Task: estimate the HSE06 ΔSCF result for a Hf atom (bonded to 6 O at 1.98 to 2.13 Å; 3.5 Å from the defect's centre; 3.4 Å into the amorphous HfO2 from the interface) at interstitial H (charge +1; 5.8 Å into the amorphous HfO2 from the interface) in a stack of amorphous HfO2 on amorphous SiO2 (remark: atoms' shifts narrowly missed their lab check; one small model of the interface; the frozen core made Hf's shifts 21% too large in test molecules).
Answer: ΔEB(Hf 4f) relative to the same atom in the defect-free system 0.14 eV

Task: estimate the HSE06 ΔSCF result for a Hf atom (bonded to 6 O at 2.00 to 2.20 Å; 2.5 Å from the defect's centre; 4.9 Å into the amorphous HfO2 from the interface) at an O vacancy (charge +2; 3.3 Å into the amorphous HfO2 from the interface) in a stack of a-HfO2/a-InGaZnO4 stack (remark: atoms' shifts narrowly missed their lab check; one small model of the interface; the frozen core made Hf's shifts 21% too large in test molecules).
Answer: Hf 4f binding energy shift relative to the average inside the defect-free amorphous HfO2 0.36 eV

Q: What does PBEsol ΔSCF on r2SCAN geometries give for a Hf atom (bonded to 7 O at 2.01 to 2.30 Å; 3.1 Å from the defect's centre; 3.1 Å into the monoclinic HfO2(010) from the electrode's outer plane) at interstitial H (2.1 Å into the monoclinic HfO2(010) from the electrode's outer plane) in a stack of m-phase HfO2(010) film between TiN(001) contacts with 7.5 added oxygen atoms per square nanometer (remark: atoms' shifts narrowly missed their lab check; one small model of the interface; the shift's zero is unsure by a few tenths of an eV; the frozen core made Hf's shifts 21% too large in test molecules)?
A: The hafnium 4f core-electron binding energy relative to its average between 3 and 5.5 Å from the metal in defect-free monoclinic HfO2(010) is -0.03 eV, the initial-state term of ΔEB(Hf 4f) relative to the mean EB at 3–5.5 Å from the metal in defect-free monoclinic HfO2(010) is -0.01 eV and the Hf 4f core-level shift due to final-state effects, taking as reference the mean line 3 to 5.5 Å from the metal in the defect-free monoclinic HfO2(010) film is -0.02 eV.

Task: estimate the PBEsol ΔSCF on r2SCAN geometries result for a magnesium atom occupying an aluminum lattice site neighboring a hafnium atom occupying an aluminum lattice site (Mg_Al–Hf_Al) in rhombohedral LAO (charge 0, atom: Hf with 6 O at 1.98 to 2.03 Å, part of the defect) (remark: such values missed their lab check, which had only other elements; the frozen core may make Hf's shifts 10 to 20% too large).
Answer: Hf 4f BE shift referenced to the hafnium-on-aluminum defect with charge +1 -0.21 eV

Task: estimate the HSE06 ΔSCF result for a Hf atom (bonded to 6 O at 1.92 to 2.24 Å; 2.4 Å from the defect's centre; 2.3 Å into the amorphous HfO2 from the SiO2/HfO2 interface nearest the channel's upper face) at an O vacancy (charge +2; 1.1 Å into the amorphous HfO2 from the SiO2/HfO2 interface nearest the channel's upper face) in a stack of HfO2/SiO2 on Si(001) (remark: atoms' shifts narrowly missed their lab check; one small model of the interface; includes a wider rearrangement of the stack; without the defect, a final state kept from drawing electrons into an empty level; a final state kept from drawing electrons into an empty level; the frozen core made Hf's shifts 21% too large in test molecules).
Answer: ΔEB(Hf 4f) relative to the same atom in the defect-free system 0.49 eV

Task: estimate the r2SCAN ΔSCF result for the oxygen vacancy neighboring a scandium atom occupying a hafnium lattice site (V_O–Sc_Hf) in ordered Hf0.5Zr0.5O2 in Pc, #7 (polar orthorhombic phase, Hf and Zr in alternate (001) planes, charge -1, on the O site with 2 Hf at 2.13 to 2.25 Å and 2 Zr at 2.13 to 2.26 Å, atom: Hf with 6 O at 2.05 to 2.19 Å, 2.1 Å from the defect) (remark: such values missed their lab check, which had only other elements; the frozen core may make Hf's shifts 10 to 20% too large).
Answer: Hf 4f BE shift vs. pristine crystal -1.00 eV, Hf 4f initial-state CLS vs. defect-free bulk -0.53 eV and screening contribution to the Hf 4f binding-energy shift with respect to the pristine crystal -0.47 eV